Ti3Nb2Ge3 (space group P6_3/mcm), titanium-site tantalum, 1 in 12; HSE; N(E) within ~0.4 eV of EF 0.520 states/eV per atom
Au3Ag3In2 (space group P3m1), neutral silver-on-indium antisite defect (next to 3 Ag and 6 In), 32-atom cell; GGA-PBEsol; N(E) within ~0.4 eV of EF 0.306 states/eV per atom
Pt2NiAl3 (space group R3m), aluminum-site gallium (site 1 of 3), 1 in 12; HISS; N(E) within ~0.4 eV of EF 0.331 states/eV per atom
ScAl2 (space group P6_3/mmc); GGA-PBEsol; N(E) within ~0.4 eV of EF 0.597 states/eV per atom
La2Cu2O5 (space group P4_2/m); WC; N(E) within ~0.4 eV of EF 0.373 states/eV per atom
TiCoPdGa (space group I-4m2), gallium-site zinc, 1 in 8; BEEF-vdW; N(E) within ~0.4 eV of EF 0.559 states/eV per atom
CoPt4Ni3Si8 (space group Pm); vdW-DF2; N(E) within ~0.4 eV of EF 0.266 states/eV per atom
Ba4N4ClF (space group C2); r²SCAN; N(E) within ~0.4 eV of EF 0.376 states/eV per atom; ΔH_mix relative to Ba2N2F (C2/c) and Ba2N2Cl (C2/c) 23.30 meV/atom
SrAuIn (space group Pnma); MGGAC; N(E) within ~0.4 eV of EF 0.465 states/eV per atom
MoPt2Si3 (space group Pmc2_1), platinum-site cobalt (10-fold site), 1 in 8; r2SCAN+rVV10; N(E) within ~0.4 eV of EF 0.195 states/eV per atom
Ti5TaAl2C4 (space group P-3m1), neutral carbon vacancy (next to 6 Ti), 48-atom cell; r²SCAN; N(E) within ~0.4 eV of EF 0.372 states/eV per atom
CaAu6Ge2 (space group P4/mmm), neutral Au vacancy (12-fold site), 36-atom cell; HSE; N(E) within ~0.4 eV of EF 0.254 states/eV per atom
CaPtAuAl2 (space group P4/nmm), neutral interstitial aluminum, 30-atom cell; HSE; N(E) within ~0.4 eV of EF 0.365 states/eV per atom
WTiMo2S8 (space group P3m1); HSE06+D3(BJ); N(E) within ~0.4 eV of EF 0.091 states/eV per atom
Mo7Ag (space group C2/m); r2SCAN+SOC; N(E) within ~0.4 eV of EF 0.664 states/eV per atom
CdIrAl2 (space group Cmcm); r²SCAN; N(E) within ~0.4 eV of EF 0.316 states/eV per atom